First-principles data

r2SCAN run on V3CP (Cmcm) finished: cell length a = 3.111 Å, lattice parameter b = 9.626 Å, lattice parameter c = 7.485 Å, theoretical density = 5.801 g cm⁻³, mean nearest-neighbor separation = 2.085 Å, shortest V nearest-neighbour distance = 1.970 Å